Crystal	Symmetry	Functional	Elastic Debye temperature θD [K]
Al2CdSe3Te	#1	PBEsol	222.6
Be2CdTe4Zn	#156	PBEsol+U	233.8
In2STe2	#44	PBEsol	161.7
CoNi7	#65	EAM (force field)	456.9
Ag3RbSe2	#164	PBEsol	133.3
InNa5O4	#12	HSE06	384.4
Al2As3In2Sb	#25	PET-OMat-S (machine-learned potential)	268.4
Ba2Ga2NbO10Ta	#2	MACE-MPA-0 (machine-learned potential)	366.2